| crystal | symmetry | case | theory | remark | formation energy E_f [eV] |
|---|---|---|---|---|---|
| InAl3O6 | R3, No. 146 | Li_i (q = 0), 40-atom host supercell, chemical potentials taken from the elemental phases | MACE-MPA-0 (machine-learned potential) | - | 0.06 |
| Al4PAs3 | Amm2, No. 38 | Al_i (q = 0), 64-atom host supercell, chemical potentials taken from the elemental phases | revTPSS | doubtful: it includes the strain energy of another functional's geometry | 3.16 |
| SnGeSi2O8 | Imm2 | neutral O vacancy (site 3 of 4), 36-atom cell, from the pure elements | DFT (PBE) | doubtful: it includes the strain energy of another functional's geometry | 4.47 |
| HfZrTi2O8 | I-4, No. 82 | Va_O (q = 0) (site 2 of 2), 24-atom host supercell, chemical potentials taken from the elemental phases | WC | doubtful: it includes the strain energy of another functional's geometry | 5.84 |
| Si3Ge7 | R3m | neutral Ge-on-Si antisite (site 3 of 3), 40-atom cell, Si-rich | DFT (PBEsol) | doubtful | -0.08 |
| Rb2O6IBr | R3m, No. 160 | I_i (q = 0), 30-atom host supercell, chemical potentials taken from the elemental phases | DFT-LDA | doubtful: it includes the strain energy of another functional's geometry | 0.82 |
| SrSiN2 | P21/c | neutral Si vacancy, 32-atom cell, from the pure elements | DFT (PBEsol) | - | 10.15 |
| TaMoSe4 | P-6m2, No. 187 | Ta_i (q = 0), 24-atom host supercell, chemical potentials taken from the elemental phases | r²SCAN+D3(BJ) | - | 1.54 |
| Ga2CO | P3m1, No. 156 | Va_Ga (q = 0) (next to 1 C and 3 O), 36-atom host supercell, chemical potentials taken from the elemental phases | PET-OMAD-S (machine-learned potential) | - | 0.57 |
| tetradymite-type Sb2SeTe2 | R-3m | neutral Te vacancy, 35-atom cell, from the pure elements | MACE-MPA-0+D3(BJ) (machine-learned potential) | - | 1.43 |
| Mg2TiGeO6 | R3, No. 146 | Cu_i (q = 0), 40-atom host supercell, chemical potentials taken from the elemental phases | MACE-MPA-0 (machine-learned potential) | - | 3.10 |
| PdSeS | P2_1/c, No. 14 | Va_Pd (q = 0) (site 1 of 2), 24-atom host supercell, chemical potentials taken from the elemental phases | PET-OMat-S (machine-learned potential) | doubtful: it includes the strain energy of another functional's geometry | 1.38 |
| Ta6CN2 | P312 | neutral Ta vacancy, 27-atom cell, from the pure elements | DFT (PBEsol) | - | 3.87 |
| Zr4C3N | R-3m, No. 166 | N_C (q = 0) (site 1 of 2), 32-atom host supercell, chemical potentials taken from the elemental phases | PET-MAD-S 1.6 (machine-learned potential) | - | -1.98 |
| In4Se3S | P3m1, No. 156 | S_Se (q = 0) (site 1 of 3), 32-atom host supercell, chemical potentials taken from the elemental phases | PBE+D4 | doubtful: it includes the strain energy of another functional's geometry | -0.25 |
| Y2BiO2 | I4/mmm, No. 139 | Va_Y (q = 0), biaxially strained by -0.75% in the (001) plane (ordered-cell indices), supercell of 25 atoms, chemical potentials of the pure elements | DFT (PBEsol) | - | 7.35 |
| MnCr2O4 | I4_1md, No. 109 | Cr_Mn (q = 0), 28-atom host supercell, chemical potentials taken from the elemental phases | DFT-LDA | doubtful: it includes the strain energy of another functional's geometry | 0.54 |
| Th3Al2 | P4/mbm, No. 127 | Th_i (q = 0), in the thorium-rich limit, using a cell of 30 atoms | r2SCAN meta-GGA | - | 2.71 |
| WSSe | P-3m1 | neutral S vacancy, 24-atom cell, from the pure elements | PBE+D3(BJ) | - | 3.67 |
| β-InSe | - | In_Se (q = 0), in the indium-rich limit, using a cell of 32 atoms | r²SCAN+D3(BJ) | - | 1.78 |
| NbWCo4 | F-43m | neutral W-on-Nb antisite, 24-atom cell, from the pure elements | MACE-MPA-0 (machine-learned potential) | - | 0.48 |
| Ti4Nb3Al9 | P4/mmm, No. 123 | Va_Nb (q = 0) (site 1 of 2), 32-atom host supercell, chemical potentials taken from the elemental phases | DFT-LDA | doubtful: it includes the strain energy of another functional's geometry | 1.77 |
| SnSi7 | P3m1 | neutral Sn vacancy, 32-atom cell, Sn-rich | DFT-LDA | doubtful: it includes the strain energy of another functional's geometry | 2.31 |
| Mo4S4SeTe3 | Pm, No. 6 | Va_Te (q = 0) (site 3 of 3), 24-atom host supercell, chemical potentials taken from the elemental phases | PET-MAD-S 1.6+D3(BJ) (machine-learned potential) | - | 2.05 |
| Ga6AlAs7 | Cm | neutral Ga vacancy (site 2 of 6), 42-atom cell, from the pure elements | rSCAN | doubtful: it includes the strain energy of another functional's geometry | 3.76 |
| β-MgCl2 | P-3m1 | neutral Li interstitial, 27-atom cell, Mg-rich | optB88-vdW | doubtful: it includes the strain energy of another functional's geometry | 1.66 |
| Hg2Zn3S2Te3 | Cm, No. 8 | Va_S (q = 0) (next to 1 Hg and 3 Zn), 30-atom host supercell, chemical potentials taken from the elemental phases | DFT (PBEsol) | - | 1.73 |
| W2MoGe2Si4 | Fmm2, No. 42 | Ge_Si (q = 0) (next to 4 Ge, 1 Mo, 1 Si and 4 W), 27-atom host supercell, chemical potentials taken from the elemental phases | optB86b-vdW | doubtful: it includes the strain energy of another functional's geometry | 0.63 |
| hexagonal FeTe | P6_3/mmc, No. 194 | Va_Te (q = 0), in the tellurium-rich limit, using a cell of 32 atoms | DFT (PBE) | - | 2.10 |
| Pb2TiTaO6 | P4/mmm | neutral Pb vacancy, 30-atom cell, from the pure elements | SevenNet-l3i5 (machine-learned potential) | - | -1.79 |
| In5NAs4 | Cm, No. 8 | Va_As (q = 0) (site 3 of 4), 30-atom host supercell, chemical potentials taken from the elemental phases | PET-OMat-S (machine-learned potential) | - | 1.75 |
| Sc2ZnSiO6 | P2_1/c, No. 14 | Si_Zn (q = 0), 40-atom host supercell, chemical potentials taken from the elemental phases | optB88-vdW | doubtful: it includes the strain energy of another functional's geometry | 3.83 |